First-principles data

[DFT (r2SCAN)] monoclinic Cd3Zn3Se2Te4 (Pm): volumetric mass density = 5.611 g/cc, average distance from each atom to its closest neighbor = 2.609 angstrom, a = 7.620 angstrom, b-axis length = 4.363 angstrom, length of lattice vector c = 10.70 angstrom, β angle of the conventional unit cell = 90.22 °
[DFT (r2SCAN)] orthorhombic HfTiAs (Cmm2), (2,2) superlattice: volumetric mass density = 9.500 g/cc, average distance from each atom to its closest neighbor = 2.678 angstrom, a = 5.388 angstrom, b-axis length = 14.58 angstrom, length of lattice vector c = 5.364 angstrom, mean nearest-neighbour (NN) distance of titanium for a coordination number of 5 = 2.715 angstrom